{"compound": "Mg at a Cu site of the [001] Σ5 (310) symmetric tilt grain boundary in θ-CuAl2", "system": "preferred segregation site, areal solute density 1/0.91 nm⁻²", "method": "r²SCAN", "shortest Mg-Cu distance from the solute [angstrom]": 2.42, "shortest Mg-Al distance from the solute [angstrom]": 2.71, "QTAIM charge of the Mg solute [e]": 1.53, "Mg solute Voronoi volume [Å^3]": 15.1}
{"compound": "Mg segregated at the Σ5 (310)[001] symmetric tilt grain boundary in fcc Cu", "system": "preferred segregation site, areal solute density 1/0.81 nm⁻²", "method": "r²SCAN", "shortest Mg-Cu distance from the solute [angstrom]": 2.67, "QTAIM charge of the Mg solute [e]": 1.60, "Mg solute Voronoi volume [Å^3]": 15.0}